Simulation summary

Task: estimate the HSE06 hybrid DFT result for Li₂HgO₂ (No. 139).
Answer: formation energy per atom -1.40 eV per atom

Q: What does r2SCAN+D4 give for As₂Te₆Cl₄ (No. 5)?
A: The formation energy per atom is -0.34 eV per atom.